First-principles data

crystal, symmetry, case, method, remark, mean electron effective mass [m_e], experiment
21R-SiC, R3m, "+1.5% biaxial strain in the (11-20) plane, other dimensions held", PBE+D3, -, 0.52, unstrained SiC (phase not stated): electron mass = 0.6 m_e
Al1 Ga1 In4 S3 Se3, "Cm, #8", under 1.5 GPa, PBE+D3(BJ), -, 0.30, -
B1 In1 N2, "R3m, #160", -, r2SCAN, -, 0.19, -
tantalum pentoxide (Ta2O5), "Pbam, #55", "(010) biaxial strain, ε = +1.2%", LDA, -, 0.66, -
bismuth scandium aluminum oxide (BiScAl2O6), "I-42m, #121", -, PBEsol, -, 0.31, -
S2 Se2 Sn1 Zr1, "P-3m1, #164", -, PBE+D3(BJ), -, 0.46, -
Ba2ZnN2, I4/mmm, -2% biaxial strain in the (100) plane, PBEsol, doubtful: the gap is so narrow that the bands may be inverted, 0.74, -
ordered Hf0.75Ti0.25O2, "Cmmm, #65", -, PBE, -, 1.41, -
Li2SrNb2O7, I4/mmm, -, PBEsol, doubtful: the differences between the cells may be largely numerical noise or rounding, 0.41, -
Sr2OCl2, Cmmm, -, PBE, -, 0.55, -
Ge1 Si2, "Cm, #8", [010] axis strained uniaxially by +0.8%, PBEsol, doubtful: the gap is so narrow that the bands may be inverted, 0.24, -
HgZn2Te3, P63mc, -, PBE+D3(BJ), -, 0.04, -